Calculated properties

Q: What does PBE+D3(BJ) give for ordered WSe0.5Te1.5 (P-3m1) (under an applied pressure of 2 GPa)?
A: The volume is 22 Å³ per atom.

Q: What does DFT-PBEsol give for GeSiC (Imm2) ((001) plane strained biaxially by +1%)?
A: The volume is 14 Å³ per atom.